Simulation summary

Calculations on Ba2C2ClIN2S2 (Pm) with optB88-vdW yield an E_mix (ref. BaNCSCl and BaNCSI, both P21/m) of 21.72 meV per atom.